Crystal & System & Theory & Remark & √(C_33^D/ρ) [km s⁻¹] \\
\hline
wurtzite Al0.67Sc0.33N doped with Hf (6.25% of cation sites), charge-compensated by cation vacancies (2.08% of cation sites) & cell and ions relaxed to zero stress, single Al28Sc16Hf3N48 SQS cell & HSE06 hybrid DFT & - & 7.89 \\
wurtzite GaN co-doped with Zn (16.7% of cation sites) and Zr (16.7% of cation sites) & (0001) film, +2% biaxial strain, one Ga32Zn8Zr8N48 SQS & DFT-LDA & not checked against measurements & 6.74 \\
wurtzite AlN with Sc on 25% of the cation sites, with the dopants confined to every second basal plane & stress-free, Al36Sc12N48 cell & HSE06 hybrid DFT & - & 9.55 \\
wurtzite GaN co-doped with Mg (25% of cation sites) and Ta (12.5% of cation sites) & cell and ions relaxed to zero stress, single Ga30Mg12Ta6N48 SQS cell & r2SCAN+rVV10 & not checked against measurements & 6.81 \\
wurtzite AlN with B on 16.7% of the cation sites & (0001) film at -3% biaxial strain, one quasi-random Al40B8N48 cell & GGA-PBEsol & not checked against measurements; linear only in small strains & 9.99 \\
wurtzite Al0.75Sc0.25N doped with Zr (18.8% of cation sites), charge-compensated by cation vacancies (6.25% of cation sites) & cell and ions relaxed to zero stress, single Al24Sc12Zr9N48 SQS cell & GGA-PBEsol & - & 7.23 \\
wurtzite GaN with Sc on 41.7% of the cation sites & stress-free, one quasi-random Ga28Sc20N48 cell & r2SCAN+rVV10 & not checked against measurements & 6.90 \\
wurtzite Al0.75Sc0.25N with La on 12.5% of the cation sites & stress-free, one quasi-random Al30Sc12La6N48 cell & r2SCAN meta-GGA & - & 7.95 \\
wurtzite AlN doped with 8.33% Sc on the cation sites & (0001) film, -2% biaxial strain, one Al44Sc4N48 SQS & GGA-PBEsol & not checked against measurements & 10.61 \\
wurtzite AlN co-doped with Zn (25% of cation sites) and Sn (25% of cation sites) & cell and ions relaxed to zero stress, single Al24Zn12Sn12N48 SQS cell & DFT-LDA & - & 8.02 \\
wurtzite AlN with O on 6.25% of the anion sites and compensating vacancies on 2.08% of the cation sites & (0001) film at -3% biaxial strain, Al47N45O3 cell & GGA-PBEsol & not checked against measurements & 11.33 \\
wurtzite Al0.67Sc0.33N doped with 8.33% Ga on the cation sites & (0001) film, +2% biaxial strain, one Al28Sc16Ga4N48 SQS & r2SCAN meta-GGA & not checked against measurements & 8.25 \\
wurtzite AlN doped with 8.33% Sb on the cation sites & cell and ions relaxed to zero stress, single Al44Sb4N48 SQS cell & GGA-PBEsol & - & 9.46 \\
wurtzite Al0.75Sc0.25N co-doped with Ca (4.17% of cation sites) and Zr (4.17% of cation sites) & cell and ions relaxed to zero stress, single Al32Sc12Zr2Ca2N48 SQS cell & r2SCAN+rVV10 & - & 8.86 \\
wurtzite AlN with La on 16.7% of the cation sites & (0001) film at +3% biaxial strain, one quasi-random Al40La8N48 cell & r2SCAN meta-GGA & not checked against measurements & 8.43 \\
wurtzite Al0.75Sc0.25N doped with 8.33% Y on the cation sites & (0001) film, -2% biaxial strain, one Al32Sc12Y4N48 SQS & r2SCAN+rVV10 & not checked against measurements & 8.99 \\